DFT results

Crystal  Symmetry  System  Functional  Remark  Result
Cr3SiTe3  R-3m  -  DFT (r2SCAN)  -  modulus of rigidity 33 GPa; E 80 GPa
tetragonal AuCa4LiSi2(411) surface  I4/mcm  -  DFT (r2SCAN)  -  electron work function 2.9 eV
TiMo3Mn6Ge2  P3m1  -  DFT (r2SCAN)  the magnetic order is undecided  total magnetic moment per atom 0.0 μB per atom
tetragonal Co3Ga  P4/mmm  -  r2SCAN with spin-orbit coupling in second variation  -  orbital moment mL of the most magnetic atom calculated with r²SCAN 0.064 μB
monoclinic PtS6SbV  C2/m  -  r2SCAN+rVV10  -  enthalpy of formation -0.5 eV/atom
trigonal BaSn2  P-3m1  start: HSE06  G0W0 from HSE06 with spin-orbit coupling  -  G0W0 class margin 0.88 eV; E_inv (G0W0, negative for inverted bands) -1.52 eV; lasting inversion energy from one-shot GW -0.88 eV
monoclinic CrMnO4Si  P2_1/c  -  r2SCAN+U  -  crystal density 4.08 g/cm3
monoclinic CrMn2S3  C2/c  -  DFT (r2SCAN)  -  total magnetic moment per atom 0.0 μB per atom